Task: estimate the PET-OMat-S (machine-learned potential) result for Ti6MoW3Rh2 in I4mm.
Answer: Voigt–Reuss–Hill shear modulus 49.46 GPa, aggregate Young's modulus Y (VRH) 136.0 GPa, highest phonon frequency at q = 0 for the cell used in the calculation 286.0 1/cm, energy relative to the composition-weighted average of Ti3Mo2Rh and Ti3W2Rh in their P4/mmm forms -0.257 meV/atom, ν_H 0.375 and speed of sound (longitudinal, polycrystalline) 4.946 km/s